## orthorhombic V2TiMoO8 [Cmm2, orthorhombic], (010) facet, 9.9 Å film
r2SCAN meta-GGA results
mean nearest-neighbour (NN) spacing: 1.867 angstrom
film thickness measured between the outermost atomic centers: 9.058 angstrom
minimum interatomic distance: 1.764 angstrom

## orthorhombic Sc5Sb4Se [Immm, orthorhombic], neutral selenium antisite on the antimony site (site 1 of 2), 30-atom cell
r2SCAN meta-GGA results
D(E) averaged from about 0.4 eV below to about 0.4 eV above EF: 0.350 states/eV per atom

## tetragonal Ti2Rh [I4/mmm, tetragonal], substitutional tantalum on the titanium site, 1 in 18
r2SCAN meta-GGA results
ΔE_sub: 0.43 eV

## trigonal RaAs2O6 [P-31m, trigonal], (10-11) facet, 7.0 Å film
BEEF-vdW results
ionization potential (IP): 6.18 eV

## orthorhombic niobium pentoxide [Pmmn, orthorhombic]
r2SCAN+D3(BJ) results
ΔEf: -2.87 eV per atom
observed: Nb2O5 (phase not stated): formation enthalpy -462.96 kcal/mol (298 K)

## trigonal ordered Mg0.5Zn0.5S0.625Se0.375 [P3m1, trigonal], substitutional indium on the zinc site (site 4 of 4), 1 in 12
PBEsol+D3(BJ) results
theoretical largest energy gap near the Fermi level: 1.443 eV
theoretical HOMO-LUMO energy gap ΔEHL: 0.000 eV

## orthorhombic ordered Hf0.5Zr0.5PdGe [Pmn21, orthorhombic]
HISS+SOC results
alloy formation enthalpy from the Pnma parent compounds ZrPdGe and HfPdGe: -0.482 meV per atom

## Ru2Co2NiSi10 [C2/m]
DFT (PBEsol) results
remark: without LO-TO splitting
highest Γ-point phonon frequency: 437 cm⁻¹

## tetragonal Zr2AgIn [P4/mmm, tetragonal], (110) facet, 6.6 Å film
DFT (PBEsol) results
work function Φ: 3.91 eV

## MnPtNi2N [P4/mmm], Cr substituting for Mn, 1 in 8
r2SCAN meta-GGA results
remark: doubtful
total spin moment per cell: 5.553 Bohr magnetons

## monoclinic Sn3Pt2S10 [C2/m, monoclinic]
rVV10 results
mean atomic volume: 22.3 Å^3/atom

## cubic V6GeSb [Pm-3, cubic], neutral antimony antisite on the germanium site, 32-atom cell, from the pure elements
HSE06 hybrid DFT results
remark: doubtful: it includes the strain energy of another functional's geometry
defect formation enthalpy ΔHf: 0.01 eV